Calculated properties

OH-terminated α-cristobalite SiO2(101) with 4.9 single Si-OH groups per nm², band of the wag of CH2 bonded to C and Zn (mixed with the rock of CH3 bonded to C; one mode per cell) at the reacting site after the step O-SiMe3* + ZnEt2 → O-ZnEt* + SiMe3Et (earlier: SiMe3(NMe2) binds at O-H and loses NMe2 as HNMe2), 1.6 nm² cell
functional: rev-vdW-DF2
remark: not checked against measurements; the product may have lower forms
IR band intensity per simulation cell (electric field along the surface normal): 0.3 km/mol